Relaxed structures from a DFT study of Se on P's site at the P core of the 90° Shockley partial in InP (F-43m)

They can include metastable forms and reference structures, such as a clean host or a free molecule. Learned potentials proposed many of the starting structures, and made any amorphous part.

The defect in the dipole's cell (In288P287Se, charge +1), relaxed in r2SCAN:
576
Lattice="20.4103 -20.5032 0.021 22.9027 20.5032 -0.0398 0 0 16.707" pbc="T T T"
P 11.414 -10.657 0.023
P 21.136 -7.265 0.002
P 28.299 -7.27 0.001
In 8.951 -6.363 0.016
In 23.546 -6.402 0
In 30.698 -6.44 0.023
P 30.776 -3.87 0.01
P 37.695 -3.925 -0.003
P 8.853 -3.81 0.015
P 23.693 -3.84 -0.004
In 3.969 -2.982 0.006
In 18.931 -2.987 -0.003
P 19.365 -0.454 -0.009
In 1.117 0.423 0.001
In 8.187 0.404 0.034
Se 36.866 2.924 0.002
P 22.07 2.987 -0.01
In 17.375 3.897 -0.005
In 24.484 3.864 -0.012
P 17.44 6.441 0.005
P 24.597 6.418 -0.005
P 31.871 6.371 0.039
In 19.83 7.278 -0.004
In 27.014 7.268 0.001
In 34.282 7.272 -0.008
P 12.647 9.788 -0.014
P 19.841 9.83 0.004
P 27.052 9.827 -0.005
In 15.041 10.62 0.032
In 22.237 10.688 -0.009
In 29.468 10.689 0.009
P 22.185 13.247 -0.015
P 29.441 13.249 -0.014
In 17.391 14.019 -0.004
In 24.59 14.1 -0.021
In 19.656 17.463 -0.033
P 3.537 -0.444 0.065
In 31.838 3.801 0.107
P 15.006 13.172 0.088
In 14.546 0.591 0.195
In 33.177 -3.103 0.289
P 33.925 -0.621 0.903
In 12.055 0.594 1.464
P 35.989 -0.628 1.76
P 12.755 -3.719 1.928
In 12.674 -6.295 2.03
P 30.047 -0.502 2.007
In 25.385 0.443 1.992
P 11.424 3.036 2.013
In 6.757 3.893 2.031
In 13.786 3.939 2.047
In 9.065 7.277 2.029
P 22.853 20.05 2.047
P 17.631 -17.521 2.112
In 20.055 -16.649 2.1
P 19.912 -14.098 2.092
P 27.081 -14.064 2.066
In 15.041 -13.261 2.11
In 22.324 -13.243 2.09
P 15.036 -10.688 2.092
P 22.284 -10.688 2.088
P 29.446 -10.683 2.077
In 31.857 -9.906 2.088
In 10.209 -9.753 2.118
In 17.466 -9.822 2.096
In 24.685 -9.825 2.088
P 31.843 -7.365 2.093
P 17.517 -7.259 2.099
P 24.718 -7.27 2.086
P 10.232 -7.172 2.103
In 19.945 -6.405 2.093
In 27.117 -6.427 2.085
P 27.223 -3.867 2.077
P 5.225 -3.817 2.106
P 20.099 -3.846 2.097
In 36.512 -3.156 2.105
In 22.522 -2.97 2.08
In 29.618 -3.046 2.095
In 7.649 -2.914 2.141
In 15.282 -2.928 2.058
P 15.907 -0.443 2.116
P 22.947 -0.43 2.058
In 4.787 0.428 2.131
In 18.279 0.423 2.107
In 40.867 0.432 2.058
P 4.391 2.973 2.07
P 18.506 2.98 2.083
P 25.705 2.991 2.064
In 28.153 3.827 2.076
In 20.897 3.851 2.084
P 21.004 6.408 2.086
P 28.238 6.393 2.084
P 35.501 6.351 2.07
P 13.839 6.473 2.081
In 30.665 7.248 2.139
In 16.244 7.258 2.093
In 23.402 7.277 2.086
P 16.244 9.805 2.116
P 23.437 9.837 2.083
P 30.704 9.825 2.098
In 18.634 10.656 2.093
In 25.845 10.697 2.083
P 18.586 13.212 2.094
P 25.813 13.258 2.072
In 20.974 14.074 2.078
In 28.229 14.127 2.078
P 20.845 16.633 2.063
In 23.234 17.501 2.05
In 34.223 -6.549 2.224
P 32.989 2.879 2.25
In 35.428 3.792 2.225
P 7.239 -0.378 2.252
P 34.163 -4.005 2.411
In 32.346 0.392 2.667
P 12.321 -0.42 3.854
In 28.826 0.423 4.042
In 37.095 0.424 4.009
In 11.647 -2.884 4.088
P 26.444 -0.442 4.131
P 39.564 -0.444 4.06
P 14.922 2.97 4.119
P 7.874 3.102 4.141
In 10.266 3.936 4.111
In 39.289 3.857 4.141
P 10.255 6.478 4.119
P 24.441 16.644 4.144
In 19.64 17.513 4.136
P 21.231 -17.525 4.186
In 23.635 -16.662 4.184
P 16.28 -14.097 4.188
P 23.506 -14.11 4.179
In 25.903 -13.254 4.172
In 18.707 -13.242 4.182
P 11.419 -10.669 4.197
P 18.678 -10.687 4.178
P 25.852 -10.702 4.174
In 28.249 -9.877 4.169
In 13.836 -9.763 4.174
In 21.094 -9.831 4.177
P 21.139 -7.274 4.175
P 28.246 -7.334 4.175
P 13.862 -7.183 4.151
In 30.657 -6.6 4.188
In 16.313 -6.364 4.183
In 23.544 -6.405 4.172
In 9.03 -6.232 4.195
P 30.639 -4.074 4.167
P 37.704 -3.909 4.205
P 16.433 -3.803 4.19
P 23.685 -3.849 4.167
P 9.068 -3.629 4.199
In 3.943 -2.993 4.185
In 18.9 -2.966 4.178
In 26.088 -2.989 4.163
P 3.543 -0.451 4.175
P 19.363 -0.436 4.235
In 1.143 0.428 4.155
In 14.717 0.398 4.193
In 21.792 0.434 4.177
P 29.345 2.945 4.188
P 22.086 2.985 4.166
P 36.85 2.97 4.162
In 17.31 3.827 4.163
In 24.5 3.856 4.156
P 17.407 6.386 4.18
P 24.614 6.418 4.166
P 31.874 6.354 4.246
In 19.801 7.245 4.173
In 12.652 7.284 4.169
In 27.029 7.282 4.169
In 34.295 7.257 4.182
P 12.639 9.824 4.175
P 19.827 9.802 4.177
P 27.08 9.85 4.166
In 15.048 10.607 4.212
In 22.222 10.671 4.172
In 29.498 10.737 4.178
P 22.177 13.229 4.166
P 29.51 13.316 4.16
In 17.393 14.034 4.189
In 24.579 14.088 4.159
P 15.025 13.149 4.265
In 8.363 0.585 4.381
In 31.823 3.777 4.35
In 32.924 -3.136 4.495
P 32.251 -0.643 5.139
In 10.848 0.586 5.653
P 30.172 -0.635 5.953
P 36.114 -0.507 6.139
In 29.579 -3.131 6.24
In 40.824 0.429 6.151
In 25.358 0.458 6.248
P 11.43 3.035 6.175
In 20.887 3.837 6.249
In 13.821 3.853 6.223
P 13.833 6.41 6.239
In 9.066 7.272 6.221
P 25.804 13.24 6.244
In 20.973 14.086 6.249
In 28.218 14.105 6.242
P 20.836 16.648 6.227
In 23.225 17.517 6.227
P 22.85 20.068 6.193
P 17.597 -17.521 6.26
In 20.021 -16.661 6.268
P 19.903 -14.106 6.271
P 27.081 -14.07 6.274
In 22.315 -13.252 6.269
In 15.069 -13.213 6.276
P 15.053 -10.652 6.258
P 22.276 -10.695 6.268
P 29.447 -10.684 6.261
In 31.851 -9.884 6.289
In 10.213 -9.758 6.286
In 17.482 -9.811 6.265
In 24.676 -9.833 6.26
P 17.531 -7.255 6.257
P 24.705 -7.279 6.263
P 31.842 -7.342 6.3
P 10.232 -7.176 6.279
In 27.106 -6.455 6.266
In 19.955 -6.404 6.262
In 12.673 -6.297 6.264
P 27.188 -3.9 6.262
P 5.205 -3.846 6.264
P 20.106 -3.85 6.255
P 12.744 -3.716 6.269
In 36.505 -3.059 6.277
In 22.528 -2.978 6.258
In 7.616 -2.921 6.265
In 15.251 -2.912 6.301
P 6.994 -0.435 6.315
P 22.955 -0.44 6.263
In 4.628 0.422 6.298
In 18.121 0.429 6.308
P 4.382 2.979 6.258
P 18.483 2.975 6.255
P 25.687 3.002 6.256
In 6.758 3.884 6.257
In 28.12 3.857 6.251
In 35.628 3.851 6.298
P 20.999 6.398 6.259
P 28.23 6.415 6.265
P 35.555 6.408 6.257
In 16.228 7.24 6.27
In 23.4 7.264 6.253
In 30.656 7.272 6.312
P 16.24 9.79 6.297
P 23.434 9.824 6.257
P 30.7 9.842 6.272
In 18.633 10.64 6.266
In 25.843 10.681 6.254
P 18.594 13.194 6.266
In 34.234 -6.54 6.37
P 15.661 -0.377 6.417
P 33.214 2.941 6.434
P 34.19 -3.992 6.489
In 33.838 0.465 6.83
P 10.576 -0.438 8.028
In 29.124 0.434 8.195
In 37.359 0.399 8.168
In 25.896 -13.205 8.346
P 25.871 -10.656 8.349
In 28.276 -9.825 8.346
P 13.895 -7.228 8.328
P 16.486 -3.843 8.346
P 23.694 -3.84 8.349
In 26.099 -2.963 8.344
In 11.274 -2.904 8.26
P 19.365 -0.454 8.345
P 39.743 -0.459 8.278
P 26.643 -0.435 8.262
In 21.767 0.439 8.33
P 7.933 2.978 8.322
P 22.07 2.988 8.343
P 29.389 2.976 8.314
P 15 3.104 8.335
In 10.294 3.89 8.275
In 17.375 3.897 8.348
In 24.484 3.864 8.342
In 39.293 3.856 8.323
P 10.253 6.438 8.301
P 24.598 6.418 8.348
In 12.654 7.243 8.326
In 19.83 7.277 8.349
In 34.3 7.26 8.349
P 12.646 9.786 8.34
P 27.053 9.826 8.349
In 22.236 10.688 8.345
P 22.185 13.247 8.338
P 29.442 13.248 8.339
In 17.39 14.015 8.349
In 24.589 14.101 8.332
P 24.457 16.658 8.314
In 19.64 17.486 8.321
P 21.216 -17.526 8.355
In 23.617 -16.661 8.36
P 16.28 -14.091 8.361
P 23.51 -14.102 8.356
In 18.703 -13.235 8.36
P 11.416 -10.664 8.377
P 18.675 -10.677 8.358
In 13.842 -9.793 8.353
In 21.092 -9.824 8.356
P 21.137 -7.264 8.356
P 28.3 -7.269 8.355
In 8.951 -6.363 8.37
In 16.337 -6.394 8.35
In 23.546 -6.401 8.354
In 30.699 -6.438 8.377
P 30.779 -3.869 8.363
P 37.694 -3.936 8.35
P 8.854 -3.811 8.368
In 3.967 -2.98 8.359
In 18.931 -2.986 8.351
P 3.533 -0.444 8.419
In 1.111 0.423 8.355
In 8.188 0.404 8.388
P 36.878 2.933 8.35
P 17.44 6.44 8.358
P 31.881 6.362 8.394
In 27.015 7.267 8.355
P 19.841 9.829 8.357
In 15.04 10.618 8.386
In 29.47 10.688 8.362
P 15.005 13.169 8.442
In 14.546 0.591 8.549
In 31.858 3.785 8.468
In 33.181 -3.095 8.643
P 33.932 -0.62 9.259
In 12.055 0.593 9.817
P 36.006 -0.636 10.094
P 12.756 -3.718 10.282
In 25.386 0.444 10.345
P 17.622 -17.511 10.439
In 20.038 -16.648 10.444
P 19.913 -14.096 10.443
P 27.081 -14.064 10.419
In 15.027 -13.257 10.445
In 22.323 -13.242 10.443
P 15.036 -10.683 10.446
P 22.285 -10.687 10.441
P 29.446 -10.684 10.43
In 31.856 -9.907 10.441
In 17.466 -9.821 10.447
In 24.685 -9.824 10.441
P 31.842 -7.366 10.446
P 24.719 -7.269 10.44
In 19.945 -6.404 10.446
In 27.118 -6.426 10.439
In 12.674 -6.294 10.383
P 27.225 -3.866 10.43
In 22.523 -2.969 10.433
In 29.619 -3.044 10.447
In 15.282 -2.928 10.412
P 30.052 -0.501 10.361
P 22.948 -0.429 10.412
In 40.851 0.444 10.386
P 4.393 2.973 10.421
P 11.424 3.036 10.367
P 18.506 2.98 10.436
P 25.706 2.991 10.417
In 35.535 3.727 10.424
In 28.155 3.827 10.425
In 6.758 3.893 10.383
In 13.786 3.938 10.4
In 20.896 3.851 10.437
P 35.506 6.321 10.423
P 21.004 6.408 10.44
P 28.241 6.393 10.437
P 13.839 6.472 10.435
In 9.064 7.277 10.383
In 16.244 7.257 10.447
In 23.402 7.277 10.438
P 23.437 9.836 10.436
In 18.635 10.654 10.447
In 25.846 10.697 10.435
P 18.586 13.209 10.447
P 25.814 13.257 10.424
In 20.972 14.078 10.429
In 28.229 14.127 10.43
P 20.84 16.636 10.408
In 23.228 17.505 10.401
P 22.841 20.053 10.398
In 10.211 -9.754 10.467
P 17.518 -7.257 10.453
P 10.232 -7.173 10.456
P 5.225 -3.817 10.458
P 20.099 -3.845 10.45
In 36.512 -3.153 10.45
In 7.649 -2.914 10.494
P 15.907 -0.442 10.47
In 4.788 0.428 10.482
In 18.279 0.423 10.461
In 30.669 7.246 10.484
P 16.244 9.804 10.469
P 30.705 9.824 10.45
In 34.222 -6.55 10.576
P 7.239 -0.378 10.605
P 33.031 2.884 10.604
P 34.165 -4.007 10.763
In 32.35 0.415 11.004
P 12.321 -0.42 12.208
In 37.09 0.42 12.331
In 11.647 -2.884 12.442
P 39.564 -0.445 12.403
In 28.828 0.423 12.391
P 21.234 -17.525 12.525
In 23.637 -16.662 12.533
P 16.28 -14.098 12.525
P 23.506 -14.109 12.531
In 25.903 -13.254 12.525
In 18.707 -13.243 12.528
P 11.42 -10.669 12.548
P 18.677 -10.687 12.53
P 25.852 -10.702 12.528
In 28.249 -9.877 12.523
In 13.836 -9.762 12.524
In 21.094 -9.831 12.529
P 21.14 -7.274 12.528
P 28.246 -7.334 12.528
P 13.862 -7.182 12.506
In 30.657 -6.6 12.54
In 16.313 -6.363 12.536
In 23.544 -6.405 12.525
In 9.031 -6.232 12.547
P 30.638 -4.074 12.519
P 16.433 -3.802 12.544
P 23.685 -3.849 12.52
In 3.944 -2.993 12.536
In 18.9 -2.966 12.532
In 26.088 -2.989 12.515
P 3.544 -0.451 12.526
P 26.446 -0.441 12.484
In 1.145 0.428 12.497
In 14.717 0.399 12.547
In 21.792 0.435 12.531
P 29.347 2.946 12.539
P 14.922 2.97 12.473
P 22.086 2.986 12.519
P 36.851 2.968 12.495
P 7.874 3.102 12.494
In 17.31 3.827 12.516
In 10.266 3.936 12.465
In 24.5 3.856 12.508
In 39.289 3.854 12.468
P 17.407 6.387 12.534
P 24.614 6.418 12.519
P 10.255 6.478 12.473
In 19.801 7.245 12.527
In 12.652 7.283 12.522
In 27.029 7.282 12.519
In 34.299 7.256 12.505
P 12.639 9.824 12.528
P 19.827 9.802 12.531
P 27.079 9.85 12.519
In 22.222 10.671 12.524
In 29.498 10.737 12.527
P 22.177 13.229 12.515
P 29.51 13.316 12.512
In 17.394 14.031 12.54
In 24.579 14.088 12.51
P 24.442 16.644 12.492
In 19.642 17.514 12.483
P 37.706 -3.911 12.55
P 9.068 -3.629 12.552
P 19.364 -0.435 12.588
P 31.876 6.357 12.598
In 15.048 10.606 12.565
P 15.025 13.148 12.618
In 8.363 0.585 12.734
In 31.825 3.782 12.668
In 32.923 -3.135 12.84
P 32.248 -0.642 13.481
In 10.848 0.586 14.006
P 30.173 -0.635 14.304
P 36.105 -0.509 14.473
In 40.842 0.415 14.477
P 11.43 3.036 14.529
In 35.54 3.899 14.512
P 22.863 20.066 14.542
P 17.615 -17.533 14.583
In 20.044 -16.661 14.61
P 19.902 -14.107 14.622
P 27.08 -14.07 14.627
In 22.316 -13.252 14.621
In 15.082 -13.216 14.609
P 15.053 -10.656 14.611
P 22.276 -10.695 14.62
P 29.447 -10.684 14.614
In 31.851 -9.885 14.642
In 10.212 -9.757 14.634
In 17.482 -9.811 14.615
In 24.676 -9.833 14.613
P 17.53 -7.256 14.61
P 24.704 -7.279 14.617
P 10.232 -7.175 14.633
In 27.106 -6.455 14.619
In 19.955 -6.404 14.615
In 12.673 -6.297 14.617
P 20.106 -3.85 14.609
P 27.188 -3.9 14.615
P 5.204 -3.846 14.616
P 12.744 -3.716 14.623
In 29.579 -3.131 14.592
In 36.502 -3.075 14.618
In 22.528 -2.978 14.611
In 7.616 -2.921 14.618
P 22.955 -0.44 14.616
In 4.628 0.422 14.649
In 25.358 0.458 14.6
P 4.381 2.979 14.61
P 18.483 2.975 14.609
P 25.686 3.002 14.609
In 20.887 3.837 14.603
In 6.758 3.884 14.61
In 13.82 3.854 14.576
In 28.118 3.858 14.599
P 13.833 6.411 14.592
P 20.999 6.398 14.612
P 28.228 6.416 14.617
P 35.554 6.433 14.61
In 16.228 7.24 14.624
In 9.066 7.271 14.574
In 23.4 7.264 14.606
P 23.434 9.824 14.61
P 30.699 9.845 14.624
In 18.633 10.642 14.62
In 25.843 10.681 14.606
P 18.594 13.197 14.62
P 25.804 13.24 14.597
In 20.975 14.081 14.6
In 28.218 14.105 14.594
P 20.841 16.644 14.572
In 23.232 17.513 14.578
P 31.841 -7.342 14.653
In 34.233 -6.542 14.721
In 15.251 -2.912 14.654
P 6.994 -0.435 14.668
In 18.121 0.429 14.662
In 30.651 7.277 14.656
P 16.24 9.791 14.651
P 34.185 -3.994 14.839
P 15.661 -0.377 14.771
P 33.19 2.926 14.786
In 33.828 0.45 15.181
P 10.576 -0.437 16.382
In 37.393 0.213 16.515
In 29.124 0.431 16.546
In 11.273 -2.904 16.614
P 39.801 -0.468 16.63
P 26.643 -0.435 16.615
In 10.293 3.891 16.629
P 21.217 -17.526 16.709
In 23.62 -16.661 16.714
In 16.551 -16.618 16.708
P 16.275 -14.091 16.714
P 23.51 -14.103 16.71
In 18.712 -13.231 16.713
In 25.896 -13.205 16.7
P 18.673 -10.676 16.711
P 25.87 -10.656 16.703
In 13.843 -9.795 16.705
In 21.093 -9.824 16.709
In 28.275 -9.826 16.7
P 13.895 -7.23 16.682
In 16.336 -6.395 16.704
P 16.486 -3.843 16.699
In 26.099 -2.964 16.697
In 21.767 0.439 16.683
P 7.932 2.979 16.676
P 29.381 2.975 16.667
P 15 3.104 16.689
P 10.253 6.438 16.655
In 12.655 7.244 16.68
P 24.459 16.657 16.668
